crystal, symmetry, theory, result
K₂PuSnTe₄, #10, r²SCAN+rVV10, Pu-site μ_spin magnitude (incl. SOC) 4.55 μB
BaNi₂Si₂, #139, DFT (r2SCAN), C_abs/V of a small sphere in water (400–700 nm) 29 μm²/μm³; C_abs/V of a small sphere in water (700–1350 nm) 6.8 μm²/μm³
I3Cl, Cmc21, r²SCAN+rVV10 shifted to the HSE06 gap, long-wavelength limit of the optical refractive index n_∞ 2.30; ion-clamped dielectric constant 5.29; index of refraction n for 589 nm light 2.65; birefringence in the long-wavelength limit 1.077; optical anisotropy Δn (589 nm) 1.564; photon energy hν at the 1 per micron onset of direct absorption 2.59 eV
Ba2GeBiAs, P21/m, r²SCAN+rVV10, N(E_F) 0.13 per eV per atom